Simulation summary

amorphous indium gallium zinc oxide with an atomic ratio of In:Ga:Zn = 1:3:6, O vacancy holding one H (charge 0; as H on metal; the missing O was bonded to 1 Ga and 2 Zn; nearest metals Ga at 1.7 Å, Zn at 1.8 Å, Zn at 2.2 Å, Zn at 2.6 Å and Ga at 3.2 Å) by LAK on r²SCAN geometries (remark: not checked against measurements; a learned potential made the glass; this form is never the stable one in HSE06) -> standard deviation of the full EPR spectrum due to In, Ga and H hyperfine splittings 96.3 mT, root-mean-square width of the entire electron spin resonance spectrum arising from indium, gallium and hydrogen hyperfine interactions (neglecting the nucleus that broadens it most) 10.2 mT, effective fraction of the ~150-atom cell over which the spin is delocalised (participation ratio) 0.042
aqueous-phase oxidation of GeF3-SiH3 (a cluster representing SiGe) at the Ge-Si bond by the HO2⁻ ion, 3 further explicit waters, etchant at 1 mol/L, multistep oxidation by ωB97M-V/SMD//B3LYP-D4 (remark: this method missed its lab check) -> Gibbs free energy of the reactant complex relative to the separated reactants at 25 °C 24.1 kJ/mol, ΔG(intermediate) vs. separated reactants (bond broken, site left vacant, 25 °C) -142.6 kJ/mol, Gibbs energy of the second transition state relative to the separated reactants (Ge-O forms and O-O breaks, 25 °C) -64.4 kJ/mol, ΔG of the product complex vs. separated reactants (25 °C) -518.8 kJ/mol
Mo2N(001) slab (β phase, Mo/N termination) with MoOCl adsorbed by rev-vdW-DF2 -> ΔZPE of adsorption 0.06 eV, net Bader charge of the adsorbate -0.75 e, ΔΦ (after minus before adsorption) at one adsorbate per 1.08 nm² 0.14 eV, highest harmonic vibrational frequency of the adsorbate 724 cm⁻¹
Ti(OMe)4 adsorbed on bare Co(0001), coverage 0.68 per nm², intact by r²SCAN+rVV10 (remark: this method missed its lab check; counts from the monomer, though the vapour can be largely dimers) -> E_ads (negative for stable adsorption) -2.09 eV
O vacancy close to the interface between Al2O3 and 4H-SiC(0001), 1.8 Å into the amorphous Al2O3 from interface 2, the C face, (000-1), of 4H-SiC against Al2O3, at a site bonded to 3 Al, Fermi level at the VBM of 4H-SiC, against O2 molecules by DFT-r2SCAN (remark: one site in one model; not checked against measurements) -> E^f (q = +1) 5.64 eV, E^f (q = 0) 6.38 eV, E^f (q = -1) 8.37 eV
amorphous In-Ga-Zn oxide (In:Ga:Zn = 2:1:2), O atom (bonded to 2 Ga and 1 Zn; 2.90 Å from the defect) at interstitial H (charge -1; as H on metal; nearest metals Zn at 1.5 Å, Zn at 1.9 Å, Zn at 2.3 Å, In at 2.7 Å and Zn at 3.3 Å) by DFT-r2SCAN (remark: not checked against measurements; a learned potential made the glass; usually not the lowest form at this charge; includes a lasting rearrangement of the glass; without the cell's charged background, about 0.2 eV higher per unit of positive charge; with the core hole its sign may differ) -> initial-state contribution to the O 1s binding energy shift from the average over O atoms in the defect-free film 0.01 eV, initial-state chemical shift of the O 1s XPS binding energy from the same atom's defect-free value 0.10 eV
NiSi2 (Fm-3m), Nb on Ni's site by DFT-r2SCAN (remark: not checked against measurements) -> relaxation volume 16.0 Å^3, local magnetic moment on the solute atom 0.5 Bohr magnetons, ΔM_tot (defective minus pristine cell) 1.0 Bohr magnetons, slope of the defect formation energy versus biaxial strain in the (001) plane (tensile positive) -99 meV/%, ∂E_form/∂ε for [100] uniaxial loading with free lateral relaxation, tensile strain positive -29 meV/%
fcc Cu(111) capped by fcc Rh(111), the lowest in energy of 3 small samples, listed from the bottom up, matched at 13:12 surface cells, strained by up to 1.1%, each crystal's close-packed rows turned from the last one's by 16°, with about 50% of the atoms exchanged at random between the two interfacial planes by DFT-r2SCAN (remark: this method missed its lab check; the mixing is imposed, and needn't be stable; it has moments that may be an artifact) -> work of adhesion between Cu (bottom) and Rh (top), including the demixing energy 3.04 J m-2
gas-phase dissociative ionization e⁻ + InMe(NEtMe) → InMe⁺ + NEtMe + 2 e⁻ by ωB97M-V//ωB97X-D3(BJ) (remark: not checked against measurements) -> thermochemical onset at 0 K 8.43 eV
SiH2N(CH3)2···OH product complex formed by gas-phase abstraction from SiH3N(CH3)2 by atomic oxygen, triplet by r²SCAN-D4//ωB97X-D3(BJ) (remark: not checked against measurements) -> relative enthalpy at 298 K (vs. separated reactants) -100.3 kJ/mol
substitutional Sb at a lattice site 2.2 Å below the stepped Rh(211) surface by RPBE on rescaled rev-vdW-DF2 geometries (remark: the same calculation in rev-vdW-DF2 missed its lab check on pure metals) -> substitution energy of Sb for Rh (Sb referenced to gas-phase SbH3 minus 3/2 H2, Rh to solid Rh) -1.58 eV, E_segr from a like site at 4.5 Å depth to this site (negative if exothermic) -0.38 eV
amorphous indium gallium zinc oxide with an atomic ratio of In:Ga:Zn = 1:1:2, In atom (neighbours O at 2.14, 2.14, 2.21 and 2.27 Å; nearest metal In at 3.40 Å; 2.09 Å from the defect) with the most spin in its sphere at an O vacancy holding two H (charge +1; as H2; the missing O was bonded to 2 In and 2 Zn; nearest metals In at 2.1 Å, Zn at 2.3 Å, In at 2.6 Å, Zn at 3.0 Å and Ga at 3.4 Å) by HSE06 on r²SCAN geometries (remark: not checked against measurements; a learned potential made the glass; it may ionize in a larger cell; this method's Ga and In couplings were 30 to 70% too small in two measured radicals; the isotropic part lacks core polarization; this form is never the stable one in HSE06) -> ¹¹⁵In isotropic hyperfine coupling constant 5823 MHz, ¹¹⁵In hyperfine interaction along the principal axis of weakest coupling 5738 MHz, principal value of A(¹¹⁵In) with the second-largest magnitude 5743 MHz, strongest principal hyperfine coupling to the indium-115 nucleus 5988 MHz
initially clean rutile TiO2(110) with 3.5 O atoms per nm² each replaced by 2 Br atoms, 1.15 nm² cell by r²SCAN+rVV10 (remark: sensitive to the slab's thickness) -> E_VBM − E_vac for the upper half of the slab -7.33 eV, conduction band edge of the slab's upper half on the absolute (vacuum) scale -5.88 eV
AlN(0001) with 3/4 ML NH2 and 1/4 ML NH3 on the top-layer Al atoms, ethanol adsorbed, 1.00 nm² cell by transition-state theory on rev-vdW-DF2//r²SCAN+rVV10 (remark: not checked against measurements; the polar slab has an unscreened field) -> log10 k_des (k_des in s⁻¹) for desorption of the intact molecule at 150 °C 12.5
Zn on Hf's site near the interface of amorphous HfO2 on amorphous In3GaZn2O8, 5.8 Å into the amorphous HfO2 from interface 2, at a site bonded to 6 O by DFT-r2SCAN (remark: one site in one model; the same calculation in HSE06 missed its lab check) -> (0/-2) charge transition level above the VBM of amorphous In3GaZn2O8 0.39 eV
pristine Cu(111), Sb atom (bonded to 3 Cl, and to Cu of the surface) of intact adsorbed SbCl3, coverage 1.14 per nm² by r²SCAN ΔSCF on r²SCAN+rVV10 geometries (remark: its lab check passed, but had no case like this; its calibration, in a metal, may not carry over; at best metastable, as a reacted form is lower) -> Sb 3d5/2 core-level binding energy (CLBE, Fermi-level reference, aligned to one measured peak) 529.61 eV
alpha-quartz SiO2 (P3221), Mg on Si's site next to a vacancy of O, charge -1, spin 1/2, about C1 symmetry, nucleus: O with 2 Si at 1.61 Å, 1.61 Å from the atom with the most spin by DFT-HSE06 -> local p-channel spin population (PAW-sphere projection) 0.036 electrons
bilayer of WSSe (S-W-Se from the bottom) on WSSe (Se-W-S from the bottom) in AbA CbC stacking, sites lettered from the bottom, anions in capitals by r²SCAN+rVV10 (remark: not checked against measurements) -> ΔE relative to AbA BaB stacking 12.70 meV per unit cell, van der Waals gap (distance between facing atomic planes) 3.144 Å, wavenumber of the rigid-layer shear mode 13.0 cm⁻¹, interlayer breathing frequency ωLB in the rigid-layer model 25.2 cm⁻¹
one Mo adatom on unsupported monolayer graphene bearing a divacancy in the 555-777 configuration by r²SCAN+rVV10 (remark: this method missed its lab check) -> adsorption energy at the most stable site, relative to the isolated atom (positive = bound) 1.95 eV, energy of the Mo atom at its global minimum site, bulk Mo as reference 4.05 eV, most favourable site energy, adatom on the perfect sheet taken as zero -1.65 eV
Sc-alloyed layered hexagonal GaN (buckling fixed at zero) with an overall Sc cation fraction of 41.7% and doped and undoped layers alternating along the c axis, stress-free, Ga28Sc20N48 cell by r²SCAN+rVV10 -> effective coordination number around Sc 4.6, average bond length of Sc 2.096 Å, effective coordination number around Ga 4.5, average bond length of Ga 2.061 Å, effective coordination number around N 4.5, average bond length of N 2.074 Å
bare W(110) surface, reaction ZrCl4 → ZrCl3* + Cl* at a full inhibitor layer of (dimethylamino)trimethylsilane (bound by SiMe3(NMe2) → SiC5H14N* + ½ H2; 2.0 per nm²), less one molecule per cell,, 1.48 nm² cell by r²SCAN+rVV10 -> reacting Zr–Cl bond distance at the saddle point 3.20 Å, reacting Cl–W bond distance at the saddle point 2.51 Å
beta-Ga2O3 (C2/m), P on O's site, charge +2, spin 1/2, on the O site with 3 Ga at a mean 1.91 Å, about C1 symmetry, nucleus: O with 3 Ga at 1.85 to 1.95 Å, 2.76 Å from the atom with the most spin by r²SCAN on HSE06 geometries (remark: this charge is never the stable one; in a test radical the isotropic part was over 25% off the all-electron value) -> ¹⁷O A_iso -21.3 MHz, anisotropic ¹⁷O hyperfine coupling constant b (A∥ = a + 2b) -7.22 MHz
amorphous indium gallium zinc oxide with an atomic ratio of In:Ga:Zn = 2:1:1, O vacancy (charge +1; the missing O was bonded to 4 In; nearest metals In at 1.9 Å, In at 2.3 Å, In at 2.5 Å, In at 2.7 Å and In at 3.6 Å) by LAK on r²SCAN geometries (remark: not checked against measurements; a learned potential made the glass; this form is never the stable one in HSE06) -> standard deviation of the full EPR spectrum due to In, Ga and H hyperfine splittings 243.3 mT, root-mean-square width of the entire electron spin resonance spectrum arising from indium, gallium and hydrogen hyperfine interactions (neglecting the nucleus that broadens it most) 28.2 mT, effective fraction of the ~170-atom cell over which the spin is delocalised (participation ratio) 0.054
gaseous InC9H23N2O in the saturated vapor over solid In2(C7H17N2O)2(Me)4 (C7H17N2O has SMILES CN(C)CC([O-])CN(C)C), molecular crystal, space group P-1, 1 formula unit per primitive cell, an ordered model of a disordered crystal by r²SCAN-D4//rev-vdW-DF2 (remark: the same calculation in rev-vdW-DF2 missed its lab check on differences between like compounds; melting and decomposition are ignored; this method overstates metal-organics' vapor pressures, on average over tenfold; a very soft mode may overstate the entropy and pressure) -> mole fraction at T(P_vap = 1 Torr) 0.0013